Task: estimate the HSE06 result for B migration by the interstitial mechanism in diamond cubic Si (Fd-3m) (path: the lowest for long-range travel, charge -1) (remark: the same calculation in r2SCAN missed its lab check).
Answer: lowest principal component of the activation elastic dipole tensor, transition state minus the orientation average of the ground state (positive if the crystal expands) -6.0 eV, middle eigenvalue of ΔP = P_saddle − ⟨P_ground state⟩, with ⟨ ⟩ the average over orientations (positive for lattice expansion) 5.2 eV and highest principal value of the activation elastic dipole tensor (saddle point minus orientation-averaged ground state, positive for expansion) 11.0 eV

Q: What does PBEsol on HSE06 geometries give for the aluminum–vacancy complex (Al(Zn)–V(In)) in monoclinic IGZO (No. 10) (Ga and Zn ordered in rows, charge -1, spin 1/2, on the In site with 6 O at a mean 2.19 Å, about Cs symmetry, nucleus: In with 6 O at 2.10 to 2.28 Å, 2.22 Å from the atom with the most spin, mean of 2 alike) (remark: the isotropic part lacks core polarization)?
A: The ¹¹⁵In isotropic hyperfine constant is -85.6 MHz and the b(¹¹⁵In) (A∥ = a + 2b) is -1.71 MHz.

Q: What does binary-encounter-Bethe (BEB) theory on Hartree-Fock orbitals with an ωB97M-V threshold give for gaseous tBuNH2 (name: tert-butylamine) (remark: not checked against measurements)?
A: The peak position of the electron-impact ionization cross section is 77 eV.

Q: What does HISS give for one N atom replacing one O atom in amorphous In-Ga-Zn oxide (In:Ga:Zn atomic ratio 2:1:1) (O site, d(Ga–O) = 1.83, 1.84 Å and d(Zn–O) = 2.03 Å in the defect-free cell) (remark: a learned potential made the glass; not checked against measurements, and a related check on crystals missed; one site in one model)?
A: The O-vacancy filling reaction energy vs. ½N2 (q_empty = 0, q_filled = -1, EF at CBM, favorable below zero) is -0.44 eV and the O-vacancy filling reaction energy vs. ½N2 (q_empty = +2, q_filled = -1, EF at CBM, favorable below zero) is -0.29 eV.